DFT results

Crystal & Symmetry & System & Functional & Remark & Surface energy [J/m2] \\
\hline
HgZn$_{3}$Se$_{4}$ & Pmn2$_{1}$, #31 & (120)-oriented surface & r2SCAN & - & 0.29 \\
LiCuTa2O6 & R3 & (01-15) surface & r2SCAN & - & 1.16 \\
Ta2Ni3Ru3 & Pmmm & (111) surface & r2SCAN & - & 2.86 \\
Tl$_{6}$Te$_{3}$S & C2/m, #12 & (11$\bar{1}$)-oriented surface & r2SCAN & - & 0.16 \\
RuO$_{4}$ (ruthenium(VIII) oxide) & P$\bar{4}$3n, #218 & (221)-oriented surface & r2SCAN & - & 0.07 \\
AuSi & Pnma & (111) surface & r2SCAN+rVV10 & - & 0.90 \\
Sm3Cu6Sn5 & Immm & (031) surface & r2SCAN & - & 0.97 \\
In2MoO6 & P42/mnm & (101) surface & r2SCAN+rVV10 & - & 1.09 \\
Hg$_{3}$TeS$_{2}$ & Cc, #9 & (101)-oriented surface & r2SCAN & - & 0.19 \\
AgHg$_{2}$BS$_{4}$ & Pmn2$_{1}$, #31 & (210)-oriented surface & r2SCAN+rVV10 & - & 0.38 \\
TaIr$_{3}$Al$_{2}$ & P4/mmm, #123 & (102)-oriented surface & r2SCAN & - & 2.71 \\
CuSnAsTe & R3m & (0001) surface & RPBE & - & 0.15 \\
SrIrP & P213 & (221) surface & r2SCAN & - & 1.25 \\
CaMgSi (calcium magnesium silicide) & Pnma, #62 & (101)-oriented surface & r2SCAN+rVV10 & - & 1.02 \\
Pd6Al & R-3m & (21-37) surface & r2SCAN & perhaps lowered by a distortion & 1.50 \\
K$_{3}$InAs$_{2}$ & Ibam, #72 & (121)-oriented surface & r2SCAN+rVV10 & - & 0.37 \\